DFT results

PET-OMat-S (machine-learned potential) gives a wurtzite ZnS(101̄0) slab (thickness t = 10.0 Å) a surface formation energy of 0.38 J/m^2. PET-OMAD-S (machine-learned potential) gives a Ni3Sn-type InTi₃(0001) slab (thickness t = 4.7 Å) a surface formation energy of 1.62 J/m^2. GGA-PBE predicts that a GaScMgO₄(112̄0) slab (#160) (thickness t = 5.0 Å) has a surface formation energy of 1.21 J/m^2. GGA-PBE gives a MoW(010) slab (#65) (thickness t = 6.7 Å) a surface formation energy of 3.11 J/m^2. RPBE predicts that an AgAl₃(111) slab (#221) (thickness t = 4.7 Å) (remark: doubtful: it includes the strain energy of another functional's geometry) has a surface formation energy of 0.63 J/m^2. revPBE gives a zincblende CdTe(110) slab (#216) (thickness t = 11.4 Å) (remark: doubtful: it includes the strain energy of another functional's geometry) a surface formation energy of 0.13 J/m^2. MACE-MPA-0+D3(BJ) (machine-learned potential) predicts that a ZnMgSe₂(112̄0) slab (#156) (thickness t = 8.2 Å) has a surface formation energy of 0.54 J/m^2. r²SCAN predicts that a Ga₂InSb₃(100) slab (#119) (thickness t = 8.8 Å) has a surface formation energy of 0.50 J/m^2.